First-principles data

Calculations on Sc2TaV5Ru8 (I4/mmm) with HSE (remark: doubtful: it includes the strain energy of another functional's geometry) yield an E_mix (ref. ScV3Ru4 and ScTa3Ru4, both P4/mmm) of 6.907 meV per atom. Calculations on Sc2Ta5VRu8 (I4/mmm) with HSE (remark: doubtful: it includes the strain energy of another functional's geometry) yield an E_mix (ref. ScV3Ru4 and ScTa3Ru4, both P4/mmm) of -79.97 meV per atom.